compound	system	method	remark	result
the reaction CH3N(CH)CH2CN(CH)CH3* → CH3N(CH)CCH2* + CH3NCH* on Al/Co-terminated CoAl(110)	-	r²SCAN+rVV10//rev-vdW-DF2	not checked against measurements; the slab's lower magnetic state isn't used	reaction energy with each species adsorbed separately -1.20 eV
an adlayer of NH3 on Ir(211)	1.09 nm² cell	r²SCAN+rVV10//rev-vdW-DF2	-	integral adsorption energy per adsorbate at 0.9 nm⁻² (negative if bound) -1.63 eV; integral adsorption energy per adsorbate at 3.7 nm⁻² (negative if bound) -1.33 eV; integral adsorption energy per adsorbate at 5.5 nm⁻² (negative if bound) -1.12 eV; integral adsorption energy per adsorbate at 7.3 nm⁻² (negative if bound) -0.92 eV
an O vacancy in amorphous In-Ga oxide (In:Ga = 3:1)	mean over 5 sites with 2 In + 1 Ga around the O site	HSE	a learned potential made the glass; not checked against measurements	minimum activation energy for a single vacancy jump, charge state +2 0.52 eV
asymmetric 45.0° grain boundary (4 -4 1)/(-1 -14 10) (Σ99) in fcc Cu	-	PBEsol + Landauer transport	the same calculation in r2SCAN missed its lab check; a form of nearly equal energy has another resistance	RA product 0.208 fΩ m²; mean electron reflection probability 19.5 %; area-normalized Landauer conductance 0.9374 ×10¹⁵ S/m²
InGaZnO₄ (amorphous, low density, 5.24 g/cm³)	Ga atom (neighbours O at 1.80, 1.86 and 1.88 Å; H at 1.64 Å; nearest metal Zn at 2.98 Å; 1.64 Å from the defect) at an O vacancy holding two H (charge 0; as two H on metals; the missing O was bonded to 2 Ga and 1 Zn; nearest metals Ga at 1.7 Å, Ga at 1.9 Å, Zn at 3.4 Å, In at 3.9 Å and Ga at 4.1 Å)	HSE06 on r²SCAN geometries	such values missed their lab check; a learned potential made the glass	NQCC C_Q for Ga-71 14.2 MHz; asymmetry parameter η of the electric field gradient tensor 0.88
interstitial N₂ molecule in 1:4:1 amorphous In-Ga-Zn oxide (ratio In:Ga:Zn)	Fermi level at the conduction band minimum, against N2 gas	HSE06 (relaxed in HSE06)	a learned potential made the glass; not checked against measurements; without dispersion	SD of E_f over sites next to voids (q = 0) 0.48 eV
substitutional Ta on the Mo site at the (112)[11̄0] symmetric tilt grain boundary of C11b MoSi₂	4.89 solute atoms per nm²	PBEsol + Landauer transport	the same calculation in r2SCAN missed its lab check on pure metals' clean boundaries; may not be converged; sensitive to the cell, as the crystal has few channels	ΔRA relative to the clean boundary 29.2 fΩ m²; RA product 42.9 fΩ m²; mean electron reflection probability 86.1 %; area-normalized Landauer conductance 0.02006 ×10¹⁵ S/m²
a-Ga-Zn-O (cation ratio Ga:Zn = 1:5)	Zn atom (bonded to 4 O at 1.93 to 2.11 Å) (the lower in coupling of 2 such), defect-free, quenched sample 1	HSE06 on r²SCAN geometries	such values missed their lab check; a learned potential made the glass	⁶⁷Zn quadrupole coupling constant (C_Q) -22.3 MHz
CH₃ adsorbed on the Rh(111) surface	-	rev-vdW-DF2	-	ΔE_ZPE upon adsorption 0.08 eV; Bader charge on the adsorbate (net) -0.19 e; ΔΦ upon adsorption (1 adsorbate per 1.01 nm²) -0.39 eV; maximum harmonic vibrational wavenumber of the adsorbate 2744 cm⁻¹
BH₃(a) → BH₂(a) + H(a) on the Ru(101̄5) facet	-	RPBE//rev-vdW-DF2	-	E_TS − E_IS, with the adsorbed reactant as initial state 0.06 eV; energy of the activated complex relative to the reactant in the gas phase -2.20 eV
neutral He atom interacting with a neutral Mg atom in vacuum	lowest electronic state found, spin-unrestricted	scalar-relativistic r²SCAN	-	total spin squared ⟨S²⟩ at an interatomic distance of 1.2 Å 0.00; total spin squared ⟨S²⟩ at an interatomic distance of 1.3 Å 0.00; total spin squared ⟨S²⟩ at an interatomic distance of 1.4 Å 0.00; total spin squared ⟨S²⟩ at an interatomic distance of 1.5 Å 0.00; total spin squared ⟨S²⟩ at an interatomic distance of 1.6 Å 0.00; total spin squared ⟨S²⟩ at an interatomic distance of 1.8 Å 0.00
a bilayer of α-In2Se3-type Ga2Se3 (fourfold side up) on α-In2Se3-type Ga2Se3 (fourfold side down) in AbBcA BaCcB stacking	sites lettered from the bottom, anions in capitals	rev-vdW-DF2	not checked against measurements; sensitive to the choice of valence shells	vdW gap d_vdW (atomic plane to atomic plane) 3.097 Å